1. NbB2 in P6/mmm, interstitial magnesium diffusion: DFT (r2SCAN) (remark: not checked against measurements; the ideal crystal is unstable in this method) migration barrier (within the (001) plane) 2.67 eV, migration barrier (in all three dimensions) 3.00 eV, solution energy at the highest saddle (against bulk Mg) 12.26 eV, energy of the true interstitial above the lowest form, where it takes a host atom's site 2.34 eV, migration barrier as a true interstitial, never resting on a host atom's site 0.32 eV
2. interstitial C diffusion along the Σ3 (112)[1-10] symmetric tilt boundary of CsCl-type RhAl: DFT (PBEsol) (remark: not checked against measurements) migration barrier (along [1-10]) 1.56 eV, migration barrier (along [11-1]) 1.58 eV, migration barrier in the easiest direction minus the bulk's 1.03 eV, migration barrier in the easiest direction minus the bulk's, plus the segregation energy -0.88 eV
3. AuAl2 in Fm-3m, vacancy-assisted palladium migration, on Al's site, paired with a vacancy of Al: optB86b-vdW on r2SCAN geometries (remark: not checked against measurements; activation energies built on it missed their lab check) migration barrier (in all three dimensions) 1.15 eV, top of the highest hop in which the guest moves (above the lowest guest-vacancy pair) 1.15 eV
4. Ta5N6 in P63/mcm, interstitial iridium diffusion: DFT (r2SCAN) (remark: not checked against measurements; the ideal crystal is unstable in this method; may be a little too low, as the path may rely on the cell's periodic images) migration barrier (within the (001) plane) 2.89 eV, upper bound on the migration barrier (in all three dimensions) 4.16 eV, solution energy at the highest saddle (against bulk Ir) 8.29 eV
5. diffusion of the interstitial F along the coincidence interface of RuAl(110) with Ti-terminated TiN(111), matched at 13:21 surface cells, rotated by 11.3°, TiN strained by 1.7% and -1.2%: RPBE (remark: the same calculation in r2SCAN missed its lab check; an idealized interface) migration barrier (along [001]) 1.49 eV, migration barrier (along [1-10]) 1.75 eV, migration barrier in the easiest direction minus the bulk's 1.40 eV, migration barrier in the easiest direction minus the bulk's, plus the segregation energy -1.55 eV
6. Ru2Al3 in I4/mmm, vacancy-assisted silicon migration, on Al's site, paired with a vacancy of Al: optB86b-vdW on r2SCAN geometries (remark: not checked against measurements; activation energies built on it missed their lab check) migration barrier (within the (001) plane) 1.20 eV, upper bound on the migration barrier (in all three dimensions) 3.27 eV, top of the highest hop in which the guest moves (above the lowest guest-vacancy pair) 1.20 eV
7. WSi2 in I4/mmm, vacancy-assisted rhodium migration, on Si's site, paired with a vacancy of Si: PBEsol on r2SCAN geometries (remark: not checked against measurements; an upper bound; activation energies built on it missed their lab check) migration barrier (within the (001) plane) 0.79 eV, upper bound on the migration barrier (in all three dimensions) 2.88 eV, top of the highest hop in which the guest moves (above the lowest guest-vacancy pair) 0.25 eV
8. Ni2Al3 in P-3m1, vacancy-assisted niobium migration, on Al's site, paired with a vacancy of Al: DFT (r2SCAN) (remark: not checked against measurements; a structure wasn't relaxed in its final electronic state; an upper bound; activation energies built on it missed their lab check) migration barrier (within the (001) plane) 1.00 eV, upper bound on the migration barrier (in all three dimensions) 1.28 eV, top of the highest hop in which the guest moves (above the lowest guest-vacancy pair) 0.76 eV
9. TiN in Fm-3m, Be migration by the interstitial mechanism: optB86b-vdW on r2SCAN geometries (remark: not checked against measurements) migration barrier (in all three dimensions) 1.95 eV, solution energy at the highest saddle (against bulk Be) 5.65 eV
10. cubic Sc2O3 in Ia-3, interstitial zirconium diffusion, path: the lowest for long-range travel, charge +4: hybrid DFT (HSE06) (remark: not checked against measurements) migration barrier 2.71 eV, migration volume (positive if pressure raises the barrier) 8.5 Å³, slope of the migration barrier with tensile biaxial strain in the (001) plane (minimum over orientations) -200 meV/%, slope of the migration barrier with tensile biaxial strain in the (001) plane (maximum over orientations) -56 meV/%, slope of the migration barrier with tensile strain under uniaxial stress along [110] (minimum over orientations) -85 meV/%, slope of the migration barrier with tensile strain under uniaxial stress along [110] (maximum over orientations) 8 meV/%
11. Mo in Im-3m, vacancy-assisted osmium migration, on Mo's site, paired with a vacancy of Mo: PBEsol on r2SCAN geometries (remark: not checked against measurements) migration barrier (in all three dimensions) 1.23 eV, top of the highest hop in which the guest moves (above the lowest guest-vacancy pair) 1.23 eV, solute-vacancy binding energy (positive if they attract) 0.37 eV
12. TiB2 in P6/mmm, interstitial rhodium diffusion: PBEsol on r2SCAN geometries (remark: not checked against measurements) migration barrier (within the (001) plane) 0.83 eV, migration barrier (in all three dimensions) 2.23 eV, energy of the true interstitial above the lowest form, where it takes a host atom's site 0.50 eV, migration barrier as a true interstitial, never resting on a host atom's site 0.33 eV
13. ZrSi2 in Cmcm, vacancy-mediated zirconium self-diffusion, self-diffusion, axes c < a < b: optB86b-vdW on r2SCAN geometries (remark: not checked against measurements; a lower path may be missing; activation energies built on it missed their lab check) migration barrier (within the (010) plane) 5.31 eV, upper bound on the migration barrier (in all three dimensions) 5.33 eV
14. B1 ZrN, diffusion of zirconium-site silver via zirconium vacancies, path: the lowest for long-range travel: RPBE (remark: not checked against measurements) migration barrier 3.10 eV
15. Ti2AlN in P63/mmc, vacancy-assisted cadmium migration, on Al's site, paired with a vacancy of Al: RPBE on r2SCAN geometries (remark: not checked against measurements; activation energies built on it missed their lab check) migration barrier (within the (001) plane) 0.69 eV, top of the highest hop in which the guest moves (above the lowest guest-vacancy pair) 0.60 eV
16. rutile GeO2 in P42/mnm, Ca migration by the interstitial mechanism, path: the lowest for long-range travel along one line, charge +2: DFT (PBEsol) (remark: not checked against measurements) migration barrier 0.33 eV
17. Al in Fm-3m, Cu migration by the vacancy mechanism, on Al's site, paired with a vacancy of Al: DFT (r2SCAN) (remark: not checked against measurements) migration barrier (in all three dimensions) 0.65 eV, top of the highest hop in which the guest moves (above the lowest guest-vacancy pair) 0.65 eV, solute-vacancy binding energy (positive if they attract) 0.01 eV
18. ZrB2 in P6/mmm, vacancy-assisted bismuth migration, on Zr's site, paired with a vacancy of Zr: PBEsol on r2SCAN geometries (remark: not checked against measurements; an upper bound; activation energies built on it missed their lab check) migration barrier (within the (001) plane) 5.50 eV, upper bound on the migration barrier (in all three dimensions) 8.55 eV, top of the highest hop in which the guest moves (above the lowest guest-vacancy pair) 1.21 eV
19. Ti2CN in I41/amd, Pt migration by the vacancy mechanism, an ordered alloy, on Ti's site, paired with a vacancy of Ti: RPBE on r2SCAN geometries (remark: not checked against measurements; activation energies built on it missed their lab check) migration barrier (in all three dimensions) 3.45 eV, top of the highest hop in which the guest moves (above the lowest guest-vacancy pair) 1.59 eV
20. diffusion of the interstitial B along the Σ7 (321)[-111] symmetric tilt grain boundary in CsCl-type NiAl: DFT (r2SCAN) (remark: not checked against measurements) migration barrier (along [-111]) 1.03 eV, migration barrier (along [1-45]) 2.38 eV, migration barrier in the easiest direction minus the bulk's 0.78 eV, migration barrier in the easiest direction minus the bulk's, plus the segregation energy -2.03 eV
21. BN in F-43m, interstitial vanadium diffusion, path: the lowest for long-range travel, charge +2: DFT (PBEsol) (remark: a change of spin could lower the barrier; not checked against measurements) migration barrier 1.96 eV
22. Ti5Si3 in P63/mcm, Bi migration by the vacancy mechanism, on Ti's site, paired with a vacancy of Ti: optB86b-vdW on r2SCAN geometries (remark: not checked against measurements; activation energies built on it missed their lab check) migration barrier (along [001]) 2.41 eV, upper bound on the migration barrier (in all three dimensions) 3.52 eV, top of the highest hop in which the guest moves (above the lowest guest-vacancy pair) 2.41 eV
23. WC in P-6m2, Cr migration by the interstitial mechanism: DFT (r2SCAN) (remark: not checked against measurements) migration barrier (within the (001) plane) 2.92 eV, upper bound on the migration barrier (in all three dimensions) 3.64 eV, solution energy at the highest saddle (against bulk Cr) 10.82 eV
24. Ni3Si in Pm-3m, vacancy-assisted gallium migration, on Ni's site, paired with a vacancy of Ni: PBEsol on r2SCAN geometries (remark: not checked against measurements; an upper bound; activation energies built on it missed their lab check) migration barrier (in all three dimensions) 1.08 eV, top of the highest hop in which the guest moves (above the lowest guest-vacancy pair) 0.70 eV